First-principles data

crystal	symmetry	case	functional	remark	result
alpha-quartz silicon(IV) oxide	-	complex of a substitutional Zr impurity at the Si site and the F interstitial (Zr_Si–F_i), ground-state structure at each charge state q	r2SCAN	not checked against measurements	V_rel (q = 0) 29.6 Å3
reaction Sc(Me-amd)Cp2* → Sc(Me-amd)(Cp)* + (Cp)* on Al/Sc-terminated Al3Sc(111) precovered with 15.3 Al per nm²	-	2.03 nm² cell, Me-amd: N,N'-dimethylacetamidinate	optB88-vdW//rev-vdW-DF2	the same calculation in rev-vdW-DF2 missed its lab check on clean surfaces' barriers; the surface itself rearranges; the layer rearranges into a higher form than its reference, and a lower one may exist; the path may rise further; only an estimate, as no saddle converged	intrinsic activation energy of the surface step, from the adsorbed reactant 0.86 eV; transition-state energy relative to the gas-phase reactant -0.35 eV
amorphous InGaZnO4	-	O atom (bonded to 1 In, 1 Ga and 1 Zn; 3.44 Å from the defect) at an O vacancy holding one H (charge -1; as H on metal; the missing O was bonded to 3 In; nearest metals In at 1.7 Å, In at 1.8 Å, In at 2.2 Å, Zn at 3.1 Å and In at 3.2 Å)	HSE06 on r2SCAN geometries	such values missed their lab check; a learned potential made the glass; it may ionize in a larger cell; metals trap two of the electrons, and in HSE06 such forms are almost never as stable as charge +1	C_Q(¹⁷O) 5.02 MHz
C diffusion along the coincidence interface of Mo(110) with two sheets of graphene	-	matched at 16:22 surface cells, rotated by 6.2°, graphene strained by -0.1% and -2.6%	r2SCAN+rVV10	the same calculation in r2SCAN missed its lab check; an idealized interface	relative stability of substitutional C (energy above the lowest-energy C state there) 1.14 eV
reaction H2O2 + Si(OSiH3)3(NHSiH3) → SiH3(NH2) + Si(OOH)(OSiH3)3 in aqueous solution	-	in pure water, 1 M undissociated molecules, continuum solvation only	ωB97M-V/SMD//B3LYP-D4	checked against only a few measurements	ΔG at 25 °C -9.7 kJ/mol; electronic energy difference ΔE_el (products minus reactants) -5.5 kJ/mol
Mo3Al	Pm-3n, cubic	potassium impurity atoms dissolved, chemical-potential range limited by precipitation of the pure elements or by vacancies forming spontaneously, without other compounds as competing phases	PBEsol on r2SCAN geometries	the same calculation in r2SCAN missed its lab check	Mo-rich equilibrium activation enthalpy of diffusion via V_Mo, with its most stable site as the zero of energy 5.54 eV; equilibrium E_a for Mo-vacancy-assisted diffusion from the ground-state site, Al-rich 5.22 eV
anatase-structured TiO2–GeO2 ordered as a (100) superlattice	-	2 and 1 cation planes in turn, stress-free, space group Imma, the ideal anatase cell's axes, single domain at 0 K and fixed strain	r2SCAN+rVV10 with PBEsol's Born charges and ε∞	this method missed its lab check	mean static dielectric constant ε_0 27.7; static permittivity ε_⊥ perpendicular to the layers 30.0; static ε_r (E ∥ a) 30.0; static relative permittivity along the b axis 32.9; static permittivity ε_c 20.3
non-crystalline GeS2	-	reaction Ge-S + HCl → Ge-Cl + H-S of one molecule with one Ge-S bond, a single typical 2.22 Å bond between the attacked Ge (bound to 4 S) and the leaving S (bound to 2 Ge, bond angle 106°)	r2SCAN+rVV10	not checked against measurements; a learned potential made the glass	pre-reactive complex energy relative to the separated reactants (free molecule and empty glass) -0.36 eV
clean CoSi2(111) with the surface stacking sequence Si/Co/Si	-	surface Si atom (bonded to 3 Co and Si, and to N of the adsorbate; 0.1 Å above the adsorbate-free surface's top heavy atom) beside intact adsorbed Al(NMe2)3, surface coverage 0.91 nm⁻²	PBEsol ΔSCF on r2SCAN+rVV10 geometries	its lab check passed, but had no case like this	BE(Si 2p3/2) relative to the Fermi edge with single-line experimental calibration 99.64 eV; binding energy offset of the silicon 2p3/2 photoemission peak from the substrate's own peak 0.06 eV
attack of water on SiF3-OGa(OH)2(H2O) (a cluster representing gallium silicate) that breaks the Si–O bond in aqueous solution	-	associative reaction in pure water with 3 more waters included explicitly	ωB97M-V/SMD//B3LYP-D4	this method missed its lab check; includes the metal's uptake of water; the metal may hold too few waters; forms with a further bridge, which can be much lower, were left out	ΔG of the product complex vs. separated reactants (25 °C) -4.3 kJ/mol
gas-phase abstraction Rh(MeCp)(chd) + H → Rh(cyclo[CH2CHCHCHCHCH])(MeCp) + H2	-	chd: 1,3-cyclohexadiene	ωB97X-D3(BJ)	-	entropy of activation at 298 K and 1 bar (doublet pathway, from separated reactants) -96.3 J/(mol K); ZPE contribution to ΔH‡ relative to the separated reactants on the doublet surface -6.6 kJ/mol
non-crystalline In–Ga–Zn oxide with [In]:[Ga]:[Zn] = 1:4:1	-	O atom (bonded to 3 Ga; 3.06 Å from the defect) at an O vacancy (charge 0; the missing O was bonded to 1 In and 3 Ga; nearest metals Ga at 1.5 Å, Ga at 2.0 Å, Ga at 2.4 Å, In at 2.5 Å and Ga at 3.2 Å)	r2SCAN	such values missed their lab check; a learned potential made the glass	C_Q(¹⁷O) 6.13 MHz; electric-field-gradient (EFG) asymmetry η 0.21